Calculations on H at an interstitial site in amorphous In-Si oxide (In:Si = 14:1 at. ratio) (charge -1, with H bonded to In at 1.87 Å, In at 1.98 Å, In at 2.04 Å, and 2.31 Å from the nearest O) with r²SCAN (remark: a learned potential made the glass; this method's wavenumbers just missed their lab check) yield a maximum harmonic vibrational wavenumber of H of 1516 1/cm and a QTAIM charge of H of -0.48 e. Calculations on H at an interstitial site in amorphous In-Y oxide (In:Y = 5:1 at. ratio) (charge -1, with H bonded to In at 1.82 Å, In at 1.89 Å, Y at 2.49 Å, and 2.30 Å from the nearest O) with r²SCAN (remark: a learned potential made the glass; this method's wavenumbers just missed their lab check) yield a maximum harmonic vibrational wavenumber of H of 1612 1/cm and a QTAIM charge of H of -0.45 e.